rigid-ion Morse (force field) run on anatase-type ZrO2, under uniaxial strain of +1.5% in the [001] direction finished: energy relative to the unstrained cell = 1.781 meV/atom, uniaxial stress, positive in tension = 2.672 GPa
PET-MAD-S 1.6 (machine-learned potential) run on Ti3SrCa2O9 in No. 38, under uniaxial strain of -3% in the [100] direction finished: energy relative to the unstrained cell = 8.285 meV/atom, uniaxial stress, positive in tension = -7.352 GPa
MACE-MPA-0 (machine-learned potential) run on AlGa2PAs2 in No. 156, biaxially strained by +1.5% in the (11-20) plane finished: energy relative to the unstrained cell = 4.619 meV/atom, mean in-plane stress, positive in tension = 2.144 GPa
GFN1-xTB (tight binding) run on Bi6TeSe5 in P3m1, -0.5% biaxial strain in the (0001) plane finished: energy relative to the unstrained cell = 0.302 meV/atom, mean in-plane stress, positive in tension = -0.338 GPa
PET-OMAD-S (machine-learned potential) run on AlGaMgO4 in No. 74, uniaxial [100] strain of -2.4%, laterally clamped finished: energy relative to the unstrained cell = 5.866 meV/atom, uniaxial stress, positive in tension = -8.116 GPa
MACE-MPA-0 (machine-learned potential) run on ordered AgCl0.8Br0.2 in No. 12, biaxially strained by +3% in the (001) plane finished: energy relative to the unstrained cell = 3.023 meV/atom, mean in-plane stress, positive in tension = 0.658 GPa
PET-OMat-S (machine-learned potential) run on cubic ZrBaO3 in No. 221, under uniaxial strain of -0.5% in the [111] direction finished: energy relative to the unstrained cell = 0.240 meV/atom, uniaxial stress, positive in tension = -1.043 GPa
GGA-PBEsol run on PtSnSe4, freestanding sheet, +1.5% equibiaxial in-plane strain finished: energy relative to the unstrained cell = 4.540 meV/atom, mean in-plane stress, positive in tension = 1.235 N/m